| Compound | System | Theory | Remark | Average S-Si distance in the surface bonds [Å] | Mean Q_Bader of a molecule's largest adsorbed fragment [e] | Change in surface dipole moment per simulation cell from the uninhibited surface (positive when its positive end faces outward) [e Å] |
|---|---|---|---|---|---|---|
| amorphous Si3N4 with 4.3 NH2 and 4.3 NH per nm² | inhibitor layer of benzenethiol (bound by PhSH + NH2* → C6H5S* + NH3), 1.16 nm² cell, 0.9 molecules per nm² | r2SCAN+rVV10 | one patch of a glass that a learned potential made; the slab has a lower form; this layer may not form | 2.19 | -0.74 | -0.22 |